Calculated properties

According to PBE+D3(BJ), monoclinic VTiSSe3 in Pm, #6 has a formation energy per atom of -0.96 eV per atom.